Crystal & System & Theory & Remark & Surface stress component parallel to the 7.13 Å lattice vector (positive = tensile) [N/m] & Surface stress τ transverse to the 7.13 Å unit-cell edge (τ > 0 tensile) [N/m] & Absolute value of the shear surface stress τ$_{xy}$ with x parallel to the 7.13 Å lattice vector [N/m] \\
\hline
free-standing HfO$_{2}$ slab (parent phase: tetragonal P42/nmc, orientation: (101), cation layers: 5) & atomic oxygen chemisorbed as peroxide, 1 per side in each 45 Å² surface cell, axes of the 3.6 × 3.6 × 5.2 Å cell & r2SCAN+rVV10 & not checked against measurements & 2.80 & 4.22 & 0.59 \\